W2NbS3Te3 (Cm, monoclinic), Se replacing S (site 2 of 3), 1 in 9 by PET-OMAD-S (machine-learned potential) (remark: doubtful: it includes the strain energy of another functional's geometry) -> substitution energy E_sub 0.45 eV
CuGe2As3 (Cm, monoclinic), S replacing As (next to 2 Cu and 2 Ge), 1 in 15 by PET-OMAD-S (machine-learned potential) -> substitution energy E_sub -0.40 eV
CdY2Ge2 (P4/mbm, tetragonal), Ga replacing Ge, 1 in 12 by optPBE-vdW (remark: doubtful: it includes the strain energy of another functional's geometry) -> substitution energy E_sub 0.29 eV
ordered Ta0.25Nb1.75N (P3m1, trigonal), B replacing N (site 2 of 4), 1 in 16 by DFT-r2SCAN (remark: doubtful) -> substitution energy E_sub 0.88 eV
GaSc6YN8 (Pmm2, orthorhombic), As replacing N (site 4 of 8), 1 in 16 by SCAN+rVV10 (remark: doubtful: it includes the strain energy of another functional's geometry) -> substitution energy E_sub 5.00 eV
In2Pd7Ba3 (C2/m, monoclinic), Tl replacing In, 1 in 6 by DFT-r2SCAN -> substitution energy E_sub 0.69 eV
Al12W (Im-3, cubic), vanadium replacing W, 1 in 4 by DFT-HSE06 (remark: doubtful) -> substitution energy E_sub 0.08 eV
tin ditelluride (C2/m, monoclinic), Bi replacing Te, 1 in 16 by rVV10 (remark: doubtful) -> substitution energy E_sub 0.15 eV